Computed values

LiC6H4O3N·H2O (P21/c)
functional: r2SCAN+D4
magnetic moment: 0.00 μ_B/atom

Br₂Ca₂ClFILi (P2₁/m)
functional: r2SCAN+rVV10
magnetic moment: 0.00 μ_B/atom

hulsite (BFe₃O₅)
functional: r2SCAN+U
remark: the magnetic order is undecided
magnetic moment: 0.00 μ_B/atom

Ba₄Ir₂O₉ (P3̄m1)
functional: r2SCAN
remark: the magnetic order is undecided
magnetic moment: 0.27 μ_B/atom

GaIn₃Ni₈TaTe₈ (P6₃/mmc)
functional: r2SCAN+rVV10
magnetic moment: 0.00 μ_B/atom

Sb₃Ti₂Zn (P4̄m2)
functional: r2SCAN
remark: the magnetic order is undecided
magnetic moment: 0.00 μ_B/atom

HfOTe (P4/nmm)
functional: r2SCAN
magnetic moment: 0.00 μ_B/atom

HgBrCl (Pnma)
functional: r2SCAN+rVV10
magnetic moment: 0.00 μ_B/atom

Mn₃Pd₂ (Cmcm)
functional: r2SCAN+rVV10
magnetic moment: 0.00 μ_B/atom

Pt2Ga3Ge (Pn-3m)
functional: r2SCAN
magnetic moment: 0.00 μ_B/atom

Cs2SnF4 (Pmmn)
functional: r2SCAN
magnetic moment: 0.00 μ_B/atom

O₆WY₂ (P2₁2₁2₁)
functional: HSE06
magnetic moment: 0.00 μ_B/atom

SiTiW₈ (Cmmm)
functional: r2SCAN
magnetic moment: 0.00 μ_B/atom

TlGa8Br8Cl7 (P1)
functional: rev-vdW-DF2
magnetic moment: 0.00 μ_B/atom

Hf₂O₆Th (Pnma)
functional: HSE06
magnetic moment: 0.00 μ_B/atom

B4 MgSe
functional: HSE06+D3
magnetic moment: 0.00 μ_B/atom

Ce7Ni2O16 (Cmmm)
functional: r2SCAN+U
magnetic moment: 0.00 μ_B/atom

KO₅TaTi (Pnma)
functional: r2SCAN
magnetic moment: 0.00 μ_B/atom

CdFePd₆Pt₄ (P4/mmm)
functional: r2SCAN
magnetic moment: 0.52 μ_B/atom

Y4InN5 (R-3m)
functional: r2SCAN
magnetic moment: 0.00 μ_B/atom

Ac₂InO₂ (I4/mmm)
functional: r2SCAN
magnetic moment: 0.00 μ_B/atom

La₂Mo₂O₉ (Cmc2₁)
functional: r2SCAN+U
magnetic moment: 0.00 μ_B/atom

HfRe3N6 (P63/mcm)
functional: r2SCAN
magnetic moment: 0.00 μ_B/atom

Ag₂La₂Sn₃ (Cmcm)
functional: r2SCAN
magnetic moment: 0.00 μ_B/atom

ordered In₀.₂₅Al₀.₇₅As (Pmn2₁)
functional: r2SCAN
magnetic moment: 0.00 μ_B/atom

MgNiO₆Ti₂ (R3)
functional: r2SCAN+U
magnetic moment: 0.00 μ_B/atom

Al₂Au₂InSn (P4̄m2)
functional: BEEF-vdW
magnetic moment: 0.00 μ_B/atom

B₁₂FHfN₂Sc₈ (P3̄m1)
functional: PBEsol
magnetic moment: 0.00 μ_B/atom

TlAgSe2 (Cmcm)
functional: r2SCAN
magnetic moment: 0.00 μ_B/atom

GaS₃Sb (Cmc2₁)
functional: rev-vdW-DF2
magnetic moment: 0.00 μ_B/atom

Be₂Lu₂O₇Si (P4̄2₁m)
functional: r2SCAN
magnetic moment: 0.00 μ_B/atom

Hf₁₁MoN₁₆ (P2)
functional: HSEsol
magnetic moment: 0.00 μ_B/atom